First-principles data

HSE06 run on LaAg2Zn2 (I4/mmm, no. 139), (100) face, 4.3 Å thin film (remark: doubtful: it includes the strain energy of another functional's geometry) finished: γ_surf = 0.89 J m⁻²
r2SCAN run on Ta2WMo2 (Fmm2, no. 42), V_Mo⁰ (8-fold site), 35-atom simulation cell finished: average outward movement of the atoms coordinating the defect site = -0.048 Å, maximum atomic displacement in the host lattice = 0.076 Å
r2SCAN run on MgCuSb (P6_3mc, no. 186), (10-10) face, 3.7 Å thin film finished: mean nearest-neighbor separation = 2.587 Å, separation of the film's two opposite outermost atomic planes = 3.446 Å, shortest interatomic distance = 2.488 Å
PBEsol run on Zr3GaO (Cmcm, no. 63), (100) face, 3.5 Å thin film finished: work function = 3.59 eV
HISS run on ScAuIn (P-6m2), (11-20) surface, 7.0 Å film finished: work function = 4.18 eV
PBEsol+D3 run on Na3Ba3AsSb2, (10-10) film, ca. 7 Å thick, in the ordered crystal's own setting, outermost Ba sites occupied by Sr finished: theoretical E_g = 0.18 eV
r2SCAN run on VMoSi (P-62m, no. 189), (10-10) face, 5.7 Å thin film finished: work function = 4.82 eV
r2SCAN run on K2UO4 (potassium uranate) (I4/mmm, no. 139), (001) face, 19.8 Å thin film finished: γ_surf = 0.23 J m⁻²